r2SCAN+rVV10 predicts that the reaction [C2H3O2]* + MoO2(acac)2 → acac* + [C2H3O2]MoO2(acac)* (MoO2(acac)2 = bis(acetylacetonato)dioxomolybdenum) at a full inhibitor layer of acetic acid (bound by AcOH + OH* → C2H3O2* + H2O; 5.4 per nm²), less one molecule per cell, on a-Al2O3 with an OH site density of 7.2 sites/nm² (slab cell with a surface area of 1.11 nm²) (remark: not checked against measurements; one patch of a glass that a learned potential made; the reference layer relaxed to a lower form; the slab has a lower form) has a reaction energy to the adsorbed products, relative to the separated reactants of 0.46 eV.
transition-state theory on rev-vdW-DF2//r2SCAN+rVV10 gives the reaction O-[C3H9Si]* + HfCl4 → O-HfCl3* + [C3H9Si]Cl at a full inhibitor layer of (dimethylamino)trimethylsilane (bound by SiMe3(NMe2) + H* → SiC3H9* + C2H7N; 3.3 per nm²), less one molecule per cell, on Si0.5Ge0.5(100) with Si–Ge dimers each carrying OH on the Si and H on the Ge, the OH alternating sides along the row (surface cell area 1.22 nm², p = 10 Pa) (remark: not checked against measurements; one random arrangement of the alloy; with estimated vibrations) a log10 of net reaction events per site per second at 150 °C, disregarding competing reactions of -15.9, a log10 of net reaction events per site per second at 250 °C, disregarding competing reactions of -13.1 and a log10 of net reaction events per site per second at 350 °C, disregarding competing reactions of -11.1.
r2SCAN+rVV10 gives an inhibitor layer of butylsilane (bound by SiH3(nBu) + H* → SiC4H11* + H2) on a-HfO2 with an OH site density of 6.7 sites/nm² (slab cell with a surface area of 1.19 nm²) (remark: this method missed its lab check on layers' densities and losses; one patch of a glass that a learned potential made; this layer may not form) a reaction energy per additional molecule on increasing the coverage from 0 to 0.8 nm⁻² of -1.60 eV.
transition-state theory on r2SCAN+rVV10 gives (1,3-cyclohexadiene)(methylcyclopentadienyl)iridium adsorbed on a full inhibitor layer of (dimethylamino)trimethylsilane (bound by SiMe3(NMe2) + H* → SiC3H9* + C2H7N; 2.8 per nm²), less one molecule per cell, on amorphous SiO2 with 4.1 OH per nm² (1.45 nm² cell) (remark: not checked against measurements; one patch of a glass that a learned potential made; the slab has a lower form; with estimated vibrations) a kB T² d ln k_des/dT for molecular desorption at 250 °C of 0.60 eV, a log10 of the pre-exponential factor for molecular desorption in s⁻¹ at 250 °C of 18.3, a log10(k_des/s⁻¹) for molecular desorption at 150 °C of 11.1 and a log10(k_des/s⁻¹) for molecular desorption at 250 °C of 12.5.
transition-state theory on optB88-vdW//r2SCAN+rVV10 gives the reaction [C2H5O]* + Mo(cht)(CO)3 → [C2H5O]Mo(cht)(CO)2* + CO (Mo(cht)(CO)3 = tricarbonyl(cycloheptatriene)molybdenum) at a full inhibitor layer of ethanol (bound by EtOH → C2H5O* + ½ H2; 6.7 per nm²) on bare W(110) (1.48 nm² cell, gas at 10 Pa) (remark: not checked against measurements; from a constrained structure, not a true saddle; with estimated vibrations) a log10 k_fwd (k_fwd in s⁻¹, adsorbed reactant) at 250 °C of -34.8.
transition-state theory on optB88-vdW//r2SCAN+rVV10 gives (1,3-cyclohexadiene)(p-cymene)ruthenium adsorbed on a-Ta2O5 with an OH site density of 4.7 sites/nm² (surface cell area 1.27 nm², p = 10 Pa) (remark: not checked against measurements; one patch of a glass that a learned potential made; the slab has a lower form) a log10 of the equilibrium fractional coverage by the intact molecule at 250 °C, ignoring reactions of -0.6.
transition-state theory on rev-vdW-DF2//r2SCAN+rVV10 gives the reaction [C5HF6O2]* + HfCl4 → Cl* + [C5HF6O2]HfCl3* at a full inhibitor layer of hexafluoroacetylacetone (enol) (bound by Hhfac → C5HO2F6* + ½ H2; 2.7 per nm²) on clean Cu(111) (surface cell area 1.48 nm², p = 10 Pa) (remark: not checked against measurements; a higher saddle may lie on the way; from a constrained structure, not a true saddle; the top may be a constrained point on the way into the layer; with estimated vibrations) a log10 k_fwd (k_fwd in s⁻¹, adsorbed reactant) at 250 °C of 6.5 and a log10 of the reaction probability at 250 °C of -8.1.
r2SCAN+rVV10 predicts that H2 adsorbed on a full inhibitor layer of CF3COOH (bound by CF3COOH → C2O2F3* + ½ H2; 5.6 per nm²) on bare TiN(100) (1.78 nm² cell) has a change in the cell's dipole moment on adsorption (positive if its positive end points outward) of 0.00 e Å, a ΔΦ_ads of 0.00 eV, a vibrational zero-point term in the adsorption energy of 0.02 eV and a harmonic entropy change of adsorption, ΔS_ads(250 °C, 1 bar) of -40 J/(mol K).